First-principles data

Formula & Symmetry & System & Theory & Result \\
\hline
Hf3Cu & P4/mmm & - & MS-PBEl & average DOS within approximately ±0.2 eV of the Fermi level 0.834 states/eV per atom; Fermi-surface average of v_F 2.709 10⁵ m/s \\
Y₂CuO₄ & Cmce, #64 & Zr-on-Y substitution (ZrY), 1/8 substitution & MACE-MPA-0 (machine-learned potential) & substitution energy E_sub -0.66 eV \\
Au & Fm-3m & Ca substituting for Au, 3.7% Ca & r²SCAN & average DOS within approximately ±0.4 eV of the Fermi level 0.301 states/eV per atom \\
Ba₂CdTeO₆ (110) & Fm3̄m, #225 & slab thickness = 8.8 Å & r²SCAN & ionization potential 5.89 eV \\
Hf₅S₅Se₃Te₂ & Cm, #8 & 2D form, layer count 2 & HSE06+D3 & calculated minimum direct band gap 0.779 eV \\
ZrTaSi (100) & P4/nmm, #129 & slab thickness = 3.8 Å & r²SCAN+SOC & average DOS within approximately ±0.2 eV of the Fermi level 1.009 states/eV per atom \\
Hf2Co4Ga3 & C2/m & (010) surface, 8.6 Å film & PBEsol & average DOS within approximately ±0.2 eV of the Fermi level 0.626 states/eV per atom; largest single-site spin moment (m_max) 0.000 Bohr magnetons \\
SrCaPd₂Ga₄Si₂ & C2, #5 & - & r²SCAN & mass per unit volume 5.970 g cm⁻³; mean nearest-neighbor separation 2.627 Å; length of lattice vector a 5.927 Å; unit-cell parameter b 10.67 Å; unit-cell parameter c 5.946 Å; angle β between the conventional lattice vectors a and c 91.28 degrees \\